a shorted capacitor of wurtzite Al0.67Sc0.33N (0001) between Pt(111) electrodes, 8 cation planes thick, ordered alloy with zigzag chains of the rarer cation, fcc Pt strained to fit the film, single domain, with In in place of all the outermost cations at its top interface, at the bottom electrode by r2SCAN+rVV10 (remark: this method missed its lab check; a band edge is near the Fermi level in r2SCAN+rVV10, so carriers may spill into the film; an interface reacted; includes any change in the interface's bonding) => change in the electron barrier on polarization switching (pointing away from the electrode minus toward it) -0.05 eV, effective screening length -0.002 Å
a shorted capacitor of polar (Pca21) HfO2 (001) between W(110) electrodes, 8 cation planes thick, bcc W strained to fit the film, abrupt single-domain model, polarization counted from cubic fluorite, with 1/2 O added and 1/2 H added for each outermost cation at its top interface, at the bottom electrode by PBEsol with a finer k-mesh on r2SCAN+rVV10 geometries (remark: the same calculation in r2SCAN+rVV10 missed its lab check; includes any change in the interface's bonding) => change in the electron barrier on polarization switching (pointing away from the electrode minus toward it) -0.52 eV